Calculated properties

- a-In-Ga-Zn-O (In:Ga:Zn = 1:4:1) containing an H_i defect, averaged across sites: HISS (remark: a learned potential made the glass; not checked against measurements; leaves out levels buried in the valence band, so may be too shallow; some of its traps are shallow in r2SCAN, and may ionise in a larger cell) filled Kohn-Sham defect level relative to the conduction band minimum (charge -1, as a hydroxyl beside two trapped electrons) -1.89 eV